First-principles data

Compound, Space group, Case, Method, Remark, Result
CrCoB3, "Cmcm, no. 63", -, r2SCAN, -, net magnetization 0.0 μB/atom
Ga4Al2O9, "P-3c1, no. 165", -, "HSE06 (on a learned potential's structures, which DFT didn't relax again where its forces were small, with any size correction from that potential's own relaxations, and in HSE06's lattice)", -, copper interstitial migration energy along the most favorable pathway (HSE06) 1.25 eV
Mn2Fe, "I4/mmm, no. 139", (103) face, r2SCAN, -, γ_surf 2.1 J m⁻²
CaZn2, "Imma, no. 74", -, r2SCAN, -, crystal density 4.59 g/cm³; decomposition energy (negative if stable) -35 meV/atom; cohesion energy 1.99 eV per atom; Fermi-level density of states 0.47 per eV per atom
InAl4Sb5, Imm2, -, "G0W0 from r²SCAN, before the exciton", -, one-shot GW bandgap before subtracting the exciton binding energy 1.83 eV
LiCo4O8, "R-3m, no. 166", -, r2SCAN, the magnetic order is undecided, largest atom-resolved magnetic moment 0.81 μB; magnetic polarization J 0.00 T
YBrF2, "P21/m, no. 11", -, r2SCAN, -, K_0 62 GPa
BaGa(BO3)F2, "P63/m, no. 176", -, G0W0 from r²SCAN, -, "calculated minimum direct gap minus fundamental gap from G0W0, excluding exciton binding 0.40 eV"
LiBa4CuO4(CO3)2, "I-42m, no. 121", -, r²SCAN+U, -, net magnetization 0.0 μB/atom
Li2TeO4, P4122, -, "the study of doping limits (r²SCAN, against HSE06's band edges)", -, "Fermi-level limit for hole doping, measured upward from the top of the valence band 2.04 eV"
Fe2RhB2, "P4/mbm, no. 127", -, r2SCAN, -, calculated energy gap 0.0 eV
CaCu2Al, R-3m, -, r2SCAN, -, rigidity modulus 33 GPa; modulus of elasticity 86 GPa